Simulation summary

| Formula | Method | Remark | Harmonic free energy of adsorption at 10 Pa (200 °C) [eV] | Harmonic free energy of adsorption at 10 Pa (300 °C) [eV] | Harmonic free energy of adsorption at 10 Pa (400 °C) [eV] |
|---|---|---|---|---|---|
| ZrCl4 on aluminum-terminated D0₂₃-structured ZrAl3(110) | r2SCAN+rVV10//rev-vdW-DF2 | the same calculation in rev-vdW-DF2 missed its lab check on binding energies | -1.23 | -0.96 | -0.70 |
| CH2NH adsorbed on the (10-11) facet of Ni2Al3 with Al as the terminating layer | RPBE//rev-vdW-DF2 | the same calculation in rev-vdW-DF2 missed its lab check on binding energies | -0.68 | -0.41 | -0.14 |
| N(CH3)3 adsorbed on Al/Cu-terminated θ-CuAl2(101) | r2SCAN+rVV10//rev-vdW-DF2 | the same calculation in rev-vdW-DF2 missed its lab check on binding energies | 0.02 | 0.27 | 0.51 |
| BH2OC(CH3)(CHC(CH3)(O)) adsorbed on Ir(100) | optB88-vdW//rev-vdW-DF2 | the same calculation in rev-vdW-DF2 missed its lab check on binding energies; a bond is so stretched that an adsorbate may be little more than its pieces; a lower, chelated state may have been missed; some starts fell apart, so it may be short-lived | -0.79 | -0.48 | -0.18 |